hybrid DFT (HSE06) run on BaGaGe2As3 in Pnma finished: calculated minimum direct band gap = 1.01 eV
hybrid DFT (HSE06) run on ramsdellite TiO2 in Pnma finished: calculated minimum direct band gap = 4.32 eV; vs experimental value: TiO2 (anatase, I41/amd): smallest direct gap = 3.5 eV
hybrid DFT (HSE06) run on Tl2SiSe3 in P-1 finished: calculated minimum direct band gap = 2.41 eV
r²SCAN+D4 run on SbAs3Te6 in Cm finished: calculated minimum direct band gap = 0.55 eV
r²SCAN0 run on spinel ZnGa2O4 finished: calculated minimum direct band gap = 5.94 eV, calculated fundamental gap including spin–orbit effects = 5.73 eV, ρ_calc = 6.31 g cm⁻³, formation energy with respect to competing phases = -57 meV per atom; vs experimental value: density = 6.17 g/cm³ (spinel, single crystal)
hybrid DFT (HSE06) run on pyrite-type MgSe2 in Pa-3 finished: calculated minimum direct band gap = 2.92 eV, ρ_calc = 4.49 g cm⁻³, formation energy with respect to competing phases = -15 meV per atom
hybrid DFT (HSE06) run on Ge1 O5 Sb2 in Cmc21 finished: calculated minimum direct band gap = 3.64 eV, calculated fundamental gap including spin–orbit effects = 3.63 eV, ρ_calc = 5.57 g cm⁻³, formation energy with respect to competing phases = 64 meV per atom
PBE0 run on CsCl-type CaO finished: calculated minimum direct band gap = 5.57 eV, ρ_calc = 3.79 g cm⁻³, formation energy with respect to competing phases = 499 meV per atom; vs experimental value: CaO (NaCl structure, Fm-3m): smallest direct gap = 6.88 eV (2 K, at X); CaO (lime, cubic, Fm-3m): density = 3.3 g/cm³
hybrid DFT (HSE06) run on Ba1 Mn1 Te2 in Pnma finished: calculated minimum direct band gap = 2.17 eV
hybrid DFT (HSE06) run on Na4Sr2TiAs4 in Cmc21 finished: calculated minimum direct band gap = 2.11 eV, ρ_calc = 3.38 g cm⁻³, formation energy with respect to competing phases = -16 meV per atom
r²SCAN+rVV10 run on S2 Sr1 in I4/mcm finished: calculated minimum direct band gap = 2.41 eV
hybrid DFT (HSE06) run on Ba3 O7 Ti2 in I4/mmm finished: calculated minimum direct band gap = 3.42 eV
hybrid DFT (HSE06) run on Hf3Ni3Sb4 in I-43d finished: calculated minimum direct band gap = 0.99 eV, ρ_calc = 10.84 g cm⁻³, formation energy with respect to competing phases = 6 meV per atom
hybrid DFT (HSE06) run on ordered ZnSnAs1.5P0.5 in C2 finished: calculated minimum direct band gap = 0.97 eV
hybrid DFT (HSE06) run on Cu2 Hg1 In2 S5 in Cm finished: calculated minimum direct band gap = 0.80 eV, ρ_calc = 5.32 g cm⁻³, formation energy with respect to competing phases = 10 meV per atom
PBE0 run on YAP (YAlO3) finished: calculated minimum direct band gap = 8.22 eV, ρ_calc = 5.37 g cm⁻³, formation energy with respect to competing phases = 6 meV per atom; vs experimental value: density = 5.37 g/cm³ (298 K, Ce-activated)
hybrid DFT (HSE06) run on Cu1 In1 Mg2 Se4 in Pmn21 finished: calculated minimum direct band gap = 1.89 eV
hybrid DFT (HSE06) run on Cs2 Mn1 Te2 in Ibam finished: calculated minimum direct band gap = 3.35 eV, calculated fundamental gap including spin–orbit effects = 3.03 eV
hybrid DFT (HSE06) run on Cd2 S3 Zn1 in Imm2 finished: calculated minimum direct band gap = 2.40 eV
DFT (r2SCAN) run on B4 Mg1 in Pnma finished: calculated minimum direct band gap = 0.87 eV
hybrid DFT (HSE06) run on B2 Ge1 O6 Sr1 in R-3 finished: calculated minimum direct band gap = 6.84 eV, calculated fundamental gap including spin–orbit effects = 6.50 eV
r²SCANh run on monoclinic SrCrO4 finished: calculated minimum direct band gap = 4.07 eV, ρ_calc = 3.96 g cm⁻³, formation energy with respect to competing phases = -141 meV per atom; vs experimental value: density = 3.895 g/cm³ (monoclinic, 288 K)
hybrid DFT (HSE06) run on F2 K1 O2 P1 in Pnma finished: calculated minimum direct band gap = 7.42 eV
hybrid DFT (HSE06) run on La4 N4 O1 Sr1 in I4 finished: calculated minimum direct band gap = 1.47 eV, ρ_calc = 6.47 g cm⁻³, formation energy with respect to competing phases = 22 meV per atom
hybrid DFT (HSE06) run on In5 Li1 O8 in F-43m finished: calculated minimum direct band gap = 2.49 eV, calculated fundamental gap including spin–orbit effects = 2.49 eV, ρ_calc = 6.41 g cm⁻³, formation energy with respect to competing phases = 48 meV per atom
hybrid DFT (HSE06) run on Nd2GeO5 in P21/c (remark: 4f levels left out) finished: calculated minimum direct band gap = 5.69 eV, calculated fundamental gap including spin–orbit effects = 5.68 eV
hybrid DFT (HSE06) run on As2 Ge3 P1 in C2/m finished: calculated minimum direct band gap = 1.09 eV
hybrid DFT (HSE06) run on Al1 S1 in P63/mmc finished: calculated minimum direct band gap = 3.16 eV
HSE06+D3 run on ZnAlON in Pmc21 finished: calculated minimum direct band gap = 3.99 eV, ρ_calc = 4.71 g cm⁻³, formation energy with respect to competing phases = 21 meV per atom
r²SCANh run on Ba3 O9 W2 in R-3c finished: calculated minimum direct band gap = 4.89 eV, ρ_calc = 7.39 g cm⁻³, formation energy with respect to competing phases = -1 meV per atom
hybrid DFT (HSE06) run on ordered MgSe0.5S0.5 in Pna21 finished: calculated minimum direct band gap = 4.00 eV, ρ_calc = 2.71 g cm⁻³, formation energy with respect to competing phases = 10 meV per atom
hybrid DFT (HSE06) run on ordered CdSnAs0.5P1.5 in C2 finished: calculated minimum direct band gap = 0.91 eV